DFT results

Calculations on the recoil ejection of HfBr from the surface of reconstructed bare monoclinic HfO2(001) with O then replaced by 2 Br at 0.9 per nm² (kick along the outward normal to the group HfBr as a whole with ligands that it shared with its neighbours, which has 4 Hf-O and 1 Hf-Br bonds to the surface and whose Hf lies 1.93 Å below the highest atom, 1.06 nm² cell at 0 K, one trajectory after a recoil of 22.05 eV, the departing fragment being the kicked atoms with any ligands that hung on them, less any that have broken away) with r2SCAN molecular dynamics yield a μ of the departing fragment within its integration spheres at 14.1 fs of 0.00 μB, a μ of the departing fragment within its integration spheres at 27.67 fs of 0.00 μB, a μ of the departing fragment within its integration spheres at 41.62 fs of 0.00 μB, a μ of the departing fragment within its integration spheres at 58.37 fs of 0.00 μB, a μ of the departing fragment within its integration spheres at 74.09 fs of 0.00 μB and a μ of the departing fragment within its integration spheres at 94.82 fs of 0.00 μB. Calculations on the recoil ejection of SiI from the surface of Si(111) with one Si-H bond per outermost atom, of which 7.8 per nm² are converted to Si-I (kick along the outward normal to the group SiI as a whole, which has 3 Si-Si bonds to the surface and whose Si lies 2.45 Å below the highest atom, 1.15 nm² cell at 0 K, one trajectory after a recoil of 29.07 eV, the departing fragment being the kicked atoms with any ligands that hung on them, less any that have broken away) with r2SCAN molecular dynamics yield a μ of the departing fragment within its integration spheres at 64.35 fs of 0.06 μB, a μ of the departing fragment within its integration spheres at 74.16 fs of 0.02 μB, a μ of the departing fragment within its integration spheres at 121.66 fs of 0.48 μB and a μ of the departing fragment within its integration spheres at 137.27 fs of 0.51 μB.